First-principles data

1. KNbS3 in R3m: revPBE harmonic average of the effective mass of holes over crystal directions 0.725 m_e
2. Ag$_2$HgGe in #216: PBE+D3(BJ) E$_{form}$ 0.2 eV per atom
3. Ce$_2$SnS$_5$ in #55: r²SCAN (remark: doubtful) DOS near E$_F$ (about ±0.4 eV) 0.767 states/eV per atom, spin polarization ratio near the Fermi energy 82.40 %
4. Ti$_5$Ge$_3$ in #193, +2% (0001) biaxial strain, out-of-plane dimension fixed: MACE-MPA-0 (machine-learned potential) strain energy per atom 13.43 meV atom⁻¹, avg. in-plane stress (+ = tension) 6.398 GPa
5. CdV$_3$O$_7$ in #148: PBE+U V/N 13 Å³ per atom
6. barium manganese arsenide (BaMn$_2$As$_2$) in #139: PBEsol V/N 21 Å³ per atom
7. V6PN2 in P-31c: LDA E$_{form}$ -0.9 eV per atom
8. K$_2$ZrWSe$_6$ in #123: PBE DOS near E$_F$ (about ±0.2 eV) 0.464 states/eV per atom
9. ZrTaW$_2$Si$_8$ in #21, uniaxial [100] strain of -3%: PBEsol DOS near E$_F$ (about ±0.4 eV) 0.380 states/eV per atom, uniaxial stress (+ tensile, − compressive) -5.258 GPa
10. Sc$_3$GaN$_4$ in #47: PET-MAD-S 1.6 (machine-learned potential) VRH shear modulus G 145.2 GPa, VRH-averaged elastic modulus E 353.1 GPa, polycrystalline Poisson's ratio ν (Hill average) 0.216, aggregate compressional wave velocity V$_P$ 8.981 km s⁻¹, polycrystalline transverse sound velocity 5.405 km s⁻¹, θ$_D$^el 803.0 K
11. SnSeTe in #164: LDA V/N 27 Å³ per atom
12. W$_2$MoSi$_6$ in #12, uniaxial [100] strain of -0.75%: PBEsol calculated VBM–CBM gap 0.0 eV
13. TiMoGe2Si2 in C2, -1.2% biaxial strain in the (100) plane: PBEsol longest Ti bond length in the first coordination shell 3.239 angstrom, ε$_{zz}$ (z normal to the (100) plane) 0.679 %
14. W$_4$MoN$_5$ in #187: LDA (remark: doubtful) DOS near E$_F$ (about ±0.2 eV) 0.557 states/eV per atom
15. GeSi$_2$O$_6$ in #21, using the SnSi$_2$O$_6$ cell parameters: PBE avg. NN distance r$_{NN}$ 1.676 angstrom, average of the 4 shortest interatomic distances from the Ge site 1.792 angstrom
16. niobium monoxide (NbO) in #221, (001) biaxial strain, ε = -1%: PBE (remark: without LO-TO splitting) ω$_{max}$(Γ) 528 cm-1